- Zn₂MgO₃ (No. 31), Zn_Mg⁰ center, 48-site supercell, all Δμ = 0 relative to the elemental phases: DFT-PBEsol ΔE_f 2.32 eV
- InSr₂ (No. 157), V_In⁰ center (9-fold site), Sr-rich limit, 27-atom supercell: PET-OMAD-S (machine-learned potential) ΔE_f 0.17 eV
- Pt₄S₃Se₄Te (No. 8), Se_S⁰ center (site 1 of 3), 24-site supercell, all Δμ = 0 relative to the elemental phases: r2SCAN+rVV10 ΔE_f 0.03 eV
- Nb₃Ca₂O₈ (No. 12), V_O⁰ center (next to 2 Nb), 26-site supercell, all Δμ = 0 relative to the elemental phases: DFT-PBEsol (remark: doubtful: a missing or small moment may come from starting with too little spin, or none) ΔE_f 5.87 eV